| formula | system | functional | remark | log10 θeq of the intact molecule at 400 °C, neglecting reactions |
|---|---|---|---|---|
| amorphous SiO2 with 4.1 OH per nm² | MoCl5 adsorbed on a full inhibitor layer of HCOOH (bound by HCOOH + OH* → CHO2* + H2O; 4.1 per nm²), 1.45 nm² cell, gas at 10 Pa | transition-state theory on HSE06-D3(BJ)//r2SCAN+rVV10 | not checked against measurements; one patch of a glass that a learned potential made; the slab has a lower form; with estimated vibrations | -6.7 |
| a-Al2O3 (7.2 OH/nm²) | MoCl5 adsorbed on a full inhibitor layer of ethanethiol (bound by EtSH + OH* → C2H5S* + H2O; 4.5 per nm²), less one molecule per cell,, 10 Pa gas pressure, 1.11 nm² cell | transition-state theory on HSE06-D3(BJ)//r2SCAN+rVV10 | not checked against measurements; one patch of a glass that a learned potential made; the slab has a lower form; with estimated vibrations | -2.9 |